Calculated properties

## Al₅P₃As₂ (R3m), Ga(Al) center (site 1 of 5), 1 out of 15
DFT (r2SCAN) results
lattice constant a: 3.925 Å
lattice constant c: 48.09 Å
mean distance from the doped site to its 4 nearest neighbours: 2.414 Å
change in volume per atom: -0.046 %

## SrAl₂Si₂ (P3̄m1)
PBE+D4 results
density of states within about 0.4 eV of the Fermi level: 0.120 states/eV per atom